near-interface In vacancy at Al2O3 on In-terminated InP(001), 0.2 Å from interface 1 toward the InP bulk, top cation-terminated (001) InP/Al2O3 boundary, bonds to 3 O + 2 P | HISS (remark: one site in one model; the defect moves or rebonds away from this site; includes a wider rearrangement of the stack; not converged with the cell's size; the same calculation in HSE06 missed its lab check) | thermodynamic charge-state transition energy (+1/-3) from the valence band top of InP 1.42 eV